DFT results

Formula  Symmetry  Theory  Remark  Net magnetic moment [μB per atom]
TaNiSr4O8  P4/nmm  r2SCAN+U  the magnetic order is undecided  0.00
Ga2Ir3Li7  P-3m1  DFT (r2SCAN)  -  0.00
orthorhombic mercury monoxide  -  rev-vdW-DF2  -  0.00
Si4B28O29S14  P1  r2SCAN+rVV10  -  0.00
Cu2MnFeS4  I-42m  DFT (r2SCAN)  -  0.12
C2N2S  Cmce  r2SCAN+D4  -  0.00
RbSnF3  R3m  r2SCAN+rVV10  -  0.00
WFe2O6  P42/mnm  DFT (r2SCAN)  -  0.00
MnCaKO4  Cm  r2SCAN+U  -  0.00
fergusonite lanthanum orthoniobate  -  DFT (PBEsol)  -  0.00
Co4MgCe  F-43m  DFT (PBE)  -  0.63
TaScSr2O6  P21/c  DFT (r2SCAN)  -  0.00
CeCaCsF6  F-43m  r2SCAN+U  the magnetic order is undecided  0.11
CrHfB2O6  P-1  DFT (PBE)  -  0.00
IrLu5Sb3  P63/mcm  DFT (r2SCAN)  the magnetic order is undecided  0.00
C4O2N4S2  Pnnm  r2SCAN+D4  -  0.00
Sn2RhMgBa2  P4/nmm  DFT (r2SCAN)  -  0.00
potassium iodate  R3c  hybrid DFT (HSE06)  -  0.00
ZrSnB2O6  R-3  DFT (r2SCAN)  -  0.00
Fe3KO5  C2/m  r2SCAN+U  -  0.00
NpBe4N4  I4/m  DFT (r2SCAN)  -  0.33
Mn2Be17  R-3m  DFT (r2SCAN)  -  0.28
NbCsTeO6  Ima2  DFT (r2SCAN)  -  0.00
KNiF4  Cmcm  r2SCAN+U  -  0.00